Calculated properties

Calculations on tetragonal AlInP₂ (112) [zincblende (110)] deposited on tetragonal zinc tin phosphide (110), coincidence cell 2 with r²SCAN+rVV10 yield a work of separation of 1.92 J/m², a shortest distance across of 2.35 Å and an interface dipole of -0.10 eV.
With r²SCAN+rVV10, we obtain for Ni(111) on Al2O3(01−12) (corundum structure) (remark: this method failed a lab check: a work of adhesion's change between two substrates) a work of separation of 1.58 J/m², a work of adhesion (at most twice the metal's surface energy) of 1.58 J/m² and a contact angle of 111 degrees. As measured, Ni on Al2O3 has a work of adhesion of 1.192 J/m² (liquid metal, at metal's melting point).
With r²SCAN+rVV10, we obtain for hexagonal thulium (0001) deposited on hexagonal hafnium (0001) a work of separation of 3.06 J/m², a shortest distance across of 3.02 Å and a contact potential of -1.28 eV.
Calculations on cubic lanthanum dihydride (111) deposited on cubic polonium dioxide (111) with r²SCAN+rVV10 (remark: this method failed a lab check: work of separation) yield a work of separation of 2.61 J/m².
With r²SCAN+rVV10, we obtain for tetragonal Ta₃B₂ (111) deposited on cubic cesium chloride (110) (remark: this method failed a lab check: work of separation) a work of separation of 0.84 J/m².
Calculations on cubic Co₂MnSi (110) deposited on cubic copper niobium selenide (110) with r²SCAN+rVV10 (remark: this method failed a lab check: work of separation) yield a work of separation of 1.43 J/m².
Calculations on barium (110) on top of dinickel silicide (210) with r²SCAN+rVV10 yield a work of separation of 2.10 J/m², a work of adhesion (at most twice the metal's surface energy) of 0.80 J/m², a contact angle of 0 degrees and a spacing of 2.36 Å.
With r²SCAN+rVV10, we obtain for hexagonal titanium (10-11) deposited on monoclinic tantalum pentoxide (110) (remark: this method failed a lab check: work of separation) a work of separation of 3.33 J/m².
Calculations on P21/c La2SiO5(100) on Fm-3m Mg2Ge(111) with r²SCAN+rVV10 yield a work of separation of 1.13 J/m², a shortest distance across of 1.95 Å and an interface dipole of -1.62 eV.
Calculations on cubic indium oxide (110) deposited on silicon carbide (110) [F-43m] with r²SCAN+rVV10 yield a work of separation of 3.07 J/m², a shortest distance across of 1.48 Å and an interface dipole of -1.37 eV.
With r²SCAN+rVV10, we obtain for R-3c GaBO3(10-14) on Pm-3m SrTiO3(110) a work of separation of 1.59 J/m², a shortest distance across of 1.43 Å and an interface dipole of 1.25 eV.
Calculations on orthorhombic perovskite gadolinium orthogallate (001) deposited on orthorhombic Rb₂PtS₂ (001) with r²SCAN+rVV10 yield a work of separation of 0.37 J/m², a shortest distance across of 2.87 Å and an interface dipole of 0.81 eV.
With r²SCAN+rVV10, we obtain for I4/mmm Mn2Au(110) on R-3m KDyS2(0001) (remark: this method failed a lab check: work of separation) a work of separation of 0.35 J/m².
With r²SCAN+rVV10, we obtain for rock-salt nickel oxide (100) deposited on tetragonal BaCu₂O₂ (001) a work of separation of 1.11 J/m², a shortest distance across of 2.09 Å and an interface dipole of 1.44 eV.
With r²SCAN+rVV10, we obtain for 3C-Ag (111) deposited on hafnium oxide (011) [Pbca] (remark: this method failed a lab check: work of separation) a work of separation of 0.95 J/m².
With r²SCAN+rVV10, we obtain for Ir(001) on WSi2(101) (molybdenum disilicide structure) (remark: this method failed its lab check) a work of separation of 5.07 J/m², a work of adhesion (at most twice the metal's surface energy) of 5.07 J/m² and a contact angle of 65 degrees.